Computed values

We ran r2SCAN+rVV10 with HSE06 band edges on a Ni (001) coating on Mg-terminated KMgF₃ (001) and found that its E_c − E_F at the interface is 4.45 eV.

We ran r2SCAN+rVV10 with HSE06 band edges on cubic Ca (111) deposited on cubic PoO₂ (111) (remark: this method failed a lab check: a barrier's change between two metals on one substrate) and found that its E_F − E_v at the interface is 2.58 eV.

When tetragonal Sr₄As₂O (001) on a 4H SiC (10-10) substrate is calculated with r2SCAN+rVV10, the interface separation energy is 1.47 J/m2, the closest atomic contact across the interface is 2.47 Å and the interface dipole potential step ΔV is -1.62 eV.

We ran r2SCAN+rVV10 with HSE06 band edges on a film of hexagonal AcBr₃ (10-10) on hexagonal MoTe₂ (0001) and found that its valence band offset of AcBr₃ with respect to MoTe₂ is -2.63 eV and its conduction band offset of AcBr₃ with respect to MoTe₂ is 1.09 eV.

When Fm-3m ZrC(100) on P212121 Ag2GeO3(001) is calculated with r2SCAN+rVV10 with HSE06 band edges (remark: this method failed a lab check: a barrier's change between two metals on one substrate), the E_c − E_F at the interface is -0.0393 eV and the E_F − E_v at the interface is 1.28 eV.

We ran r2SCAN+rVV10 on tetragonal AgGaS₂ (101) on a cubic Na₂Te (111) substrate and found that its interface separation energy is 0.506 J/m2, its closest atomic contact across the interface is 2.64 Å and its interface dipole potential step ΔV is 1.49 eV.

We ran r2SCAN+rVV10 on trigonal Sb₂Te (0001) on a trigonal Ge₂Sb₂Te₅ (0001) substrate and found that its closest atomic contact across the interface is 3.57 Å and its interface dipole potential step ΔV is -0.120 eV.

We ran r2SCAN+rVV10 on hexagonal WSe₂ (0001) on a TiO₂ (110) (P4₂/mnm) substrate and found that its interface separation energy is 0.318 J/m2, its closest atomic contact across the interface is 3.11 Å and its interface dipole potential step ΔV is -0.271 eV.

When a film of tetragonal Ba₂ZnN₂ (001) on cubic SrS (100) is calculated with r2SCAN+rVV10 with HSE06 band edges, the valence band offset of Ba₂ZnN₂ with respect to SrS is 0.824 eV and the conduction band offset of Ba₂ZnN₂ with respect to SrS is -1.41 eV.

When hexagonal Pd₂Si (11-21) on a hexagonal Pd₂Ge (11-21) substrate is calculated with r2SCAN+rVV10, the interface separation energy is 3.16 J/m2, the closest atomic contact across the interface is 2.36 Å and the ΔΦ (Pd₂Si relative to Pd₂Ge) is 0.126 eV.

When hexagonal Sr (0001) deposited on SiO₂ (101) (I-42d), coincidence cell 2 is calculated with r2SCAN+rVV10 with HSE06 band edges (remark: this method failed a lab check: a barrier's change between two metals on one substrate), the E_c − E_F at the interface is 1.61 eV and the E_F − E_v at the interface is 6.21 eV.

When cubic V (110) on a cubic BN (110) substrate is calculated with r2SCAN+rVV10, the closest atomic contact across the interface is 2.00 Å and the interface dipole potential step ΔV is 0.0813 eV.

We ran r2SCAN+rVV10 on hexagonal Mo₂GaC (10-10) on a cubic Al (100) substrate and found that its interface separation energy is 2.05 J/m2, its closest atomic contact across the interface is 2.08 Å and its ΔΦ (Mo₂GaC relative to Al) is -0.123 eV.

We ran r2SCAN+rVV10 on cubic Co (110) on a cubic SrZrO₃ (110) substrate and found that its closest atomic contact across the interface is 1.91 Å and its interface dipole potential step ΔV is 1.32 eV.

We ran r2SCAN+rVV10 with HSE06 band edges on Sb₂Te₃/GeH bilayer and found that its conduction band offset of Sb₂Te₃ with respect to GeH is -1.29 eV.

When Pnma PtSi(100) on Fd-3m Ge(111) is calculated with r2SCAN+rVV10 (remark: this method failed a lab check: work of separation), the interface separation energy is 2.17 J/m2.